DFT results

Task: estimate the r2SCAN+rVV10 result for the reaction Ge2H6(g) → Ge2H5* + H* (dissociative adsorption) at two neighbouring rebonded atoms at a step's foot (bare Si and bare Si) on bare Si(001)-(2×1) surface with rebonded SB steps (4.73 nm² slab cell) (remark: the steps were kept buckled, though a level form with spins is lower in some methods).
Answer: transition-state interatomic distance of the Ge–Si bond made in the reaction 3.26 Å, transition-state interatomic distance of the H–Si bond made in the reaction 1.82 Å, d(Ge–H) at the TS (bond cleaved) 1.71 Å and lower bound on the imaginary frequency of the transition state 86 1/cm

Task: estimate the rev-vdW-DF2//r2SCAN+rVV10 result for the reaction O-Hf(NEtMe)3* + O3 → O-Hf(NEtMe)2(NMeCHMe-OOOH)* (oxidant's insertion; following O-H* + Hf(NEtMe)4 → O-Hf(NEtMe)3* + HNEtMe; the grafted Hf is bonded to one O and one OH of the surface) on silanol-terminated SiO2(101) in the α-cristobalite structure, α_OH = 4.9 OH/nm² (single silanols only) (1.63 nm² slab cell) (remark: not checked against measurements; an electron probably moves on adsorption; its electronic state is in doubt; the surface has already gained unpaired spins).
Answer: adsorption energy before reaction (negative if bound) -1.45 eV

Q: What does PBEsol ΔSCF on r2SCAN+rVV10 geometries give for a C atom (bonded to 3 H and C) of intact adsorbed BuOH on amorphous HfO2 with 6.7 OH groups/nm² (θ = 0.84 nm⁻²) (remark: not checked against measurements; one small patch, and a learned potential made the glass)?
A: The core-level C 1s binding-energy shift (relative to C bonded to 3 H and C in gaseous BuOH) is -1.00 eV.

Q: What does PBE0-D3(BJ)//ωB97X-D3(BJ) give for gaseous HfI2 (name: hafnium diiodide) (remark: not checked against measurements; probably a little low, as the bonds to iodine come out too short)?
A: The vertical electron affinity (VEA) is 1.31 eV and the first VDE of the corresponding monoanion is 1.44 eV.

Task: estimate the rev-vdW-DF2 result for Mo(110) slab with a HCOO adsorbate layer (simulation cell of 1.12 nm² in the surface plane) (remark: lies above a mixture of thinner and denser layers in rev-vdW-DF2).
Answer: surface work function at 5.3 adsorbates/nm² 4.03 eV, average net Bader charge on each adsorbate at 5.3 nm^-2 -1.04 e, surface work function at 8.9 adsorbates/nm² 5.03 eV and average net Bader charge on each adsorbate at 8.9 nm^-2 -0.75 e

Q: What does LAK on r2SCAN geometries give for an O atom (bonded to 2 In and 2 Zn; 3.23 Å from the defect) at interstitial H (charge -1; as a hydroxyl; nearest metals Zn at 2.4 Å, Zn at 2.4 Å, In at 2.5 Å, In at 2.6 Å and Zn at 3.4 Å) in amorphous In-Zn oxide (In:Zn = 1:3) (remark: such values missed their lab check; a learned potential made the glass; it may ionize in a larger cell; metals trap two of the electrons, and in HSE06 such forms are almost never as stable as charge +1)?
A: The ¹⁷O QCC (C_Q) is -1.37 MHz.

Q: What does r²SCAN give for 3C-SiC (space group F-43m) with 1.56% of the Si atoms replaced by Sb (7.6×10²⁰ cm⁻³) (neutral dopants in a periodic supercell, undoped r2SCAN lattice parameters, without SOC) (remark: the same calculation in HSE06 missed its lab check)?
A: The theoretical doping-induced band gap change between the host-like band edges is -0.015 eV.

Task: estimate the r2SCAN + T-matrix and Boltzmann transport result for Mg substituting for Zn (Mg_{Zn}) in zinc-blende ZnSe (space group #216) (charge state q = 0) (remark: this method missed its lab check).
Answer: defect concentration for a 10% reduction in lattice thermal conductivity at room temperature 1.2e+20 cm⁻³

Q: What does harmonic transition-state theory on RPBE//rev-vdW-DF2 give for SiF3I* dissociation to SiF3* + I* on Si-terminated RhSi(011), a MnP-type structure indexed with b < a < c (remark: the reactant is unbound in this method, so this means little)?
A: The log₁₀ of the forward rate constant k_f (s⁻¹) at 200 °C is 3.9, the log₁₀ of the forward rate constant k_f (s⁻¹) at 300 °C is 5.4 and the log₁₀ of the forward rate constant k_f (s⁻¹) at 400 °C is 6.4.

Q: What does r2SCAN-D4/SMD//B3LYP-D4 with no outer waters give for the aqueous conversion of [Ti(C5H7NO4)(OH)2(H2O)] (distorted octahedral, singlet, ligand bound by 1 amine N and 2 carboxyl O) to [TiO(C5H8NO4)(OH)(H2O)2] (trigonal bipyramidal, singlet, ligand bound by 1 carboxyl O, protonated at amine N) (balanced by liquid water; ligand, in any protonation state: L-glutamate) (remark: not checked against measurements)?
A: The standard Gibbs energy change at 25 °C is 20.1 kJ/mol.

Task: estimate the PBE0-D3(BJ)/SMD//B3LYP-D4 result for the aqueous cleavage of the Si-O bond of Si(CH=CH2)(OH)2-OSiH3 (a cluster model of a low-k film or a silane's monolayer) by water (3 further explicit waters, in pure water, associative path) (remark: this method missed its lab check; the change with temperature is unreliable).
Answer: log10(k_Eyring/s⁻¹) per bond at 80 °C in pure water -2.7 and log10(k_Eyring/s⁻¹) per bond at 160 °C in pure water -1.6

Q: What does r²SCAN give for an N vacancy near the pseudomorphic Al0.25Ga0.75N/GaN(0001) interface (1.0 Å into the Al0.25Ga0.75N from interface 1, the Ga face, (0001), of GaN against Al0.25Ga0.75N, total charge +2, reaction: H in the N vacancy → the vacancy + H on a nearby anion) (remark: one path at one site in one model; the products have a lower arrangement; only H's modes are counted; not checked against measurements)?
A: The ZPE(TS) − ZPE(initial state), H isotope is 0.015 eV, the ZPE correction to the forward barrier (D) is 0.010 eV, the ΔZPE of the reverse barrier with hydrogen is -0.158 eV, the zero-point vibrational energy correction to the reverse activation barrier, deuterium isotope is -0.112 eV, the zero-point energy correction to the reaction energy, with hydrogen is 0.173 eV and the ZPE(final state) − ZPE(initial state), D isotope is 0.122 eV.

Q: What does LAK on r2SCAN geometries give for an O atom (bonded to 1 In and 3 Zn; 3.28 Å from the defect) at an O vacancy holding one H (charge +1; as H on metal; the missing O was bonded to 1 In, 1 Ga and 1 Zn; nearest metals Ga at 1.9 Å, Zn at 2.3 Å, In at 2.6 Å, Zn at 3.0 Å and In at 3.5 Å) in a-In–Ga–Zn–O with cation ratio In:Ga:Zn = 4:2:3 (remark: such values missed their lab check; a learned potential made the glass)?
A: The ¹⁷O QCC (C_Q) is 0.92 MHz.

Q: What does ωB97M-V//ωB97X-D3(BJ) give for the gas-phase dissociative ionization e⁻ + TaMeCl3 → TaCl3⁺ + CH3 + 2 e⁻ (remark: not checked against measurements)?
A: The thermochemical onset at 0 K is 10.49 eV.

Task: estimate the r2SCAN-D4//ωB97X-D3(BJ) result for the gas-phase ion-pair formation e⁻ + Ru(dmbd)(CO)2 → Ru(CO)2⁻ + dmbd⁺ + e⁻ (dmbd: 2,3-dimethylbutadiene) (remark: not checked against measurements).
Answer: thermochemical onset at 0 K 9.51 eV

Task: estimate the B3LYP-D4/C-PCM with no outer waters result for the uncharged aqueous species [Ru(OH)3(H2O)3] (octahedral, S = 1/2).
Answer: highest vibrational wavenumber in the harmonic approximation 3809 1/cm

Q: What does CCSD(T)//ωB97X-D3(BJ) give for the gas-phase dissociation InMe2I → InMeI + CH3 (remark: not checked against measurements)?
A: The bond dissociation energy at 0 K is 2.63 eV.

Q: What does r2SCAN+rVV10 give for Al(NMe2)3 adsorbed on TiN(111), with a full layer of NH in the places of the next N (adsorbed as the whole molecule, 1.08 per square nanometre) (remark: an idealized termination)?
A: The shortest adsorbate–surface Al–N distance is 1.96 Å, the smallest H-acceptor separation among surface-donated N-H···N hydrogen bonds is 1.72 Å, the largest adsorption-induced change in Al-N bond length is 0.109 Å and the largest adsorption-induced change in C-N bond length is 0.012 Å.

Task: estimate the GGA-PBEsol result for wurtzite-type AlN with zinc substituted on 8.33% and silicon on 8.33% of the cation sites ((0001) film with ε_xx = ε_yy = -1% in the film plane, one Al40Zn4Si4N48 SQS supercell, all dipoles reversed together via the layered hexagonal structure) (remark: not checked against measurements).
Answer: activation barrier for ferroelectric switching 490.4 meV per formula unit, end-point energy difference of the switching path (final minus initial) at fixed dopant arrangement 0.6 meV per formula unit and ferroelectric polarization P_s along c, half of the total reversal 2P_s 140.4 μC/cm2

Q: What does PBE0-D3(BJ)//ωB97X-D3(BJ) give for the gas-phase dissociative electron attachment e⁻ + YH → Y + H⁻ (remark: not checked against measurements; an atom's spin-orbit lowering may be too small)?
A: The thermochemical onset at 0 K is 2.05 eV.

Q: What does TASK on r2SCAN geometries give for bismuth-doped Si3Ge (P-4m2) with [Bi_Si] = 1.5×10²¹ cm⁻³ (4.17% of that sublattice) (ordered alloy, periodic array of neutral dopants, site beside 2 Si and 2 Ge, at the undoped r2SCAN lattice, site symmetry mm2, no spin-orbit coupling) (remark: the same calculation in HSE06 missed its lab check; another form is close in energy, and other methods may prefer it; the sampled k-points may miss some valleys)?
A: The Fermi level relative to the valence band maximum is 1.226 eV, the electron optical mass is 0.473 m_e and the ω_p (unscreened) is 2.10 eV.

Q: What does rev-vdW-DF2 give for the reaction RuO(PhEt)* → RuO* + PhEt* on Ru(10-11) (PhEt: ethylbenzene) (remark: this method puts whole depositions too far uphill)?
A: The ΔE_r (each adsorbed species calculated separately) is -0.31 eV.

Task: estimate the transition-state theory on optB88-vdW//r2SCAN+rVV10 result for the reaction HfCp(NMe2)3 → C11H22HfN3* + H* (by C-H scission; HfCp(NMe2)3 = (cyclopentadienyl)tris(dimethylamido)hafnium) at a full inhibitor layer of methanethiol (bound by MeSH → CH3S* + ½ H2; 8.1 per nm²) on bare W(110) slab (at a gas pressure of 10 Pa, in a 1.48 nm² simulation cell) (remark: not checked against measurements; a product has no bond to the surface, and might desorb; with estimated vibrations).
Answer: log10 of the rate constant of the reverse reaction in s⁻¹ at 250 °C -4.3

Task: estimate the transition-state theory on HSE06-D3(BJ)//r2SCAN+rVV10 result for the etch step (*Ge)(*Si)Si(OH)2 + H2O(g) → (*Ge)Si(OH)3 + *SiH (H2O breaking the Si-Si back bond; once the site has reacted with 1 H2O) on Si0.5Ge0.5(100)-(2×1), with one H on each dimer atom (at the Si that starts bonded to O at 1.64, O at 1.65, Si at 2.36 and Ge at 2.41 Å, whose 2.36 Å bond breaks, 1.22 nm² cell) (remark: r2SCAN+rVV10 missed its lab check on barriers; one random arrangement of the alloy).
Answer: log₁₀[r(1 Torr, 25 °C)/s⁻¹] for reaction from the gas phase (r per free site) -13.2, log₁₀[r(1 Torr, 250 °C)/s⁻¹] for reaction from the gas phase (r per free site) -6.8, log₁₀[r(1 Torr, 600 °C)/s⁻¹] for reaction from the gas phase (r per free site) -3.3, common logarithm of the rate coefficient in s⁻¹ for crossing the barrier from the adsorbed state at 25 °C -9.7, common logarithm of the rate coefficient in s⁻¹ for crossing the barrier from the adsorbed state at 250 °C -0.5 and common logarithm of the rate coefficient in s⁻¹ for crossing the barrier from the adsorbed state at 600 °C 4.4